DFT results

* GaIn3SSe3 (R3m): LDA orientationally averaged effective hole mass (harmonic average) 0.132 m₀
* Li6AsBi (P-6m2): BEEF-vdW volume 19 A^3/atom
* HfTiV2Pd12 (I4/mmm): MACE-MPA-0 (machine-learned potential) (remark: without LO-TO splitting) top zone-centre optical mode 229 cm⁻¹
* MgCuInTe3 (Cm): r²SCAN electron band mass 0.12 m₀
* Ca2Cu3Ge2P2Pd (C2), +1.6% equibiaxial strain in (001): r²SCAN DOS near EF (about ±0.2 eV) 0.251 states/eV per atom, strain energy Es 3.911 meV per atom, mean in-plane normal stress in the tension-positive convention 2.460 GPa
* Ti2RhAl5 (C2/m): HSE bulk elastic modulus 130 GPa
* Be2CdSe4Zn (I-42m): vdW-DF2 calculated energy band gap 1.4 eV
* HfSe4W (P-3m1): r²SCAN+rVV10 E_f -0.9 eV/atom
* MgMnF6 (Fm-3m), spins up-up-down-down: r²SCAN magnetization M 0.0 μ_B/atom
* In2LuO6Y (P-3m1): HLE16 direction-averaged optical dielectric constant 3.527, directionally averaged long-wavelength refractive index 1.878, optical birefringence (extraordinary minus ordinary) -0.017
* As4HfPt4Zr2 (I-42m): PET-OMAD-S (machine-learned potential) E_f -0.8 eV/atom
* F6MnSn (P-1): r²SCAN Voigt–Reuss–Hill shear modulus 20.24 GPa, Young's modulus (Voigt–Reuss–Hill average) 42.20 GPa, highest spin moment of any atom 4.427 μB, Poisson's ratio νH in the Hill approximation 0.043, polycrystalline P-wave velocity 3.212 km s⁻¹, transverse acoustic velocity vT in polycrystalline form 2.220 km s⁻¹
* Au2PtTi3 (P4/mmm): GGA-PBEsol magnetization M 0.1 μ_B/atom
* HgInPTe (R3m): r²SCAN+D3(BJ) (remark: doubtful: it includes the strain energy of another functional's geometry) E_f -0.2 eV/atom
* ordered Mg0.4Zn0.6O (Imm2), -4.5% equibiaxial strain in (001): GGA-PBEsol strain energy Es 17.40 meV per atom, mean in-plane normal stress in the tension-positive convention -5.453 GPa
* C28H16N2 (C2/c), under 6 GPa pressure: rVV10 longest N bond length in the first coordination shell 1.345 Å, (V − V0)/V0 -18.52 %